Computed values

Crystal & Symmetry & System & Theory & Remark & Result \\
\hline
In$_{4}$AsP$_{3}$ & #215 & - & r2SCAN & - & bulk elastic modulus 65 GPa \\
MoNb$_{3}$Se$_{8}$ & #25 & +3% biaxial strain in the (010) plane & PBE & - & calculated band gap E$_{g}$ 0.00 eV \\
α-AlLiO$_{2}$ & - & +0.5% uniaxial strain along [0001] & PBEsol & - & calculated band gap E$_{g}$ 6.36 eV \\
Cu$_{4}$RbS$_{3}$ & #123 & - & WC & doubtful: it includes the strain energy of another functional's geometry & ΔE$_{f}$ -0.45 eV per atom \\